Computed values

1. copper niobium selenide (110) (P-43m)/VFeSb(110) (F-43m) stack: r2SCAN+rVV10 work of separation 1.57 J/m², shortest distance across 2.28 Å, interface dipole 1.37 eV
2. interface of aluminum arsenide with AlAs0.6875Sb0.3125 on In0.2Ga0.8As(001): HSE06+SOC electron barrier from the first layer into the second 0.0756 eV, hole barrier from the first layer into the second -0.495 eV, theoretical first layer's gap 1.88 eV, theoretical second layer's gap 1.46 eV
3. Zr5GaSn3 in P6_3/mcm, hexagonal: r²SCAN formation energy -0.72 eV per atom
4. gallium selenide (0001) (P6_3/mmc) covered by calcium fluoride (111) (Fm-3m): r2SCAN+rVV10 with HSE06 band edges valence offset (film less substrate) -4.06 eV, conduction offset (film less substrate) 3.64 eV
5. ZrNiAl in P-62m, hexagonal, (20-21)-oriented surface, spin polarisation off: r²SCAN surface energy 2.11 J/m²
6. silver(111) (Fm-3m)/alumina(01-12) (R-3c) stack: r2SCAN+rVV10 shortest distance across 2.38 Å, interface dipole 0.498 eV
7. interface of K0.5Ag0.5NbO3 with potassium metaantimonate on SrTiO3(001): a dielectric-dependent hybrid+SOC hole barrier from the first layer into the second 0.890 eV, theoretical first layer's gap 2.59 eV, theoretical second layer's gap 1.44 eV
8. zinc gallate (110) (Fd-3m)/lithium cobalt oxide (10-14) (R-3m) stack: r2SCAN+rVV10 work of separation 1.25 J/m², shortest distance across 1.91 Å, interface dipole 0.916 eV
9. scandium phosphate (100) (I4_1/amd) covered by gallium selenide (0001) (P6_3/mmc): r2SCAN+rVV10 with HSE06 band edges valence offset (film less substrate) 3.61 eV, conduction offset (film less substrate) -1.31 eV
10. hafnium oxide (10-1) (P2_1/c) covered by Sr2PdO3(001) (Immm): r2SCAN+rVV10 with HSE06 band edges valence offset (film less substrate) 1.57 eV, conduction offset (film less substrate) -2.06 eV
11. Lu5Ga3 in P6_3/mcm, hexagonal, spin polarisation off: r²SCAN density 9.25 g/cm³, cohesive energy 3.93 eV/atom, states at Fermi level 0.797 per eV per atom
12. P63/mmc Ti(10-11) on P4/nmm BiOCl(001): r2SCAN+rVV10 (remark: this method failed a lab check: work of separation) work of separation 1.58 J/m²